Computed values

With r2SCAN meta-GGA, we obtain for Mg solute atom at an Ir lattice site, coherent TB on (111), in Ir (No. 225) a Bader charge of Mg at the site nearest the fault plane of 1.64 e, a shortest interatomic distance from Mg at the site adjacent to the fault plane (closest site) of 2.73 angstrom, a Bader charge on Mg in the bulk-like region far from the fault of 1.64 e, a nearest-neighbor distance of Mg far from the fault of 2.721 angstrom and a relaxation volume far from the fault of 0.6 Å³.
With r2SCAN+rVV10, we obtain for an unsupported 8-cation-layer (011) slab cleaved from ferroelectric o-HfO2 (Pca21) (polar axis along c, each face with 1 extra O in peroxide form per 37 Å² surface cell) (remark: not checked against measurements; it may have no barrier to the lower form; only metastable) an ECN of cation layer 1 from the P+ surface of 5.9, an ECN of cation layer 2 from the P+ surface of 7.2, an ECN of cation layer 3 from the P+ surface of 6.6, an ECN of cation layer 4 from the P+ surface of 6.4, an ECN of cation layer 5 from the P+ surface of 6.4 and an ECN of cation layer 6 from the P+ surface of 6.7.